Cu2 Hg1 S1 Se3 Si1 [Cm, #8] by DFT (r2SCAN) → effective mass of electrons 0.09 m0
Mg2 Pb3 S3 Se2 [Imm2, #44], at 8 GPa by DFT (r2SCAN) → effective mass of electrons 0.28 m0
C4H7BrINTe2 [Cc, #9], -1% uniaxial strain along [001] by DFT (r2SCAN) (remark: doubtful) → effective mass of electrons 2.55 m0
Cs2 O6 Pd1 Te1 [P-3m1, #164] by revTPSS → effective mass of electrons 4.53 m0